According to GGA-PBEsol, Sn3SiGe2 [Imm2] (-2% biaxial strain in the (001) plane) has a volume of 27.3 Å³/atom.